DFT results

CuScZrS4 (Imma) | r2SCAN | volume: 20 Å³/atom